Calculated properties

With r2SCAN+rVV10, we obtain for 1T-hafnium ditelluride a net magnetic moment of 0.00 μB per atom.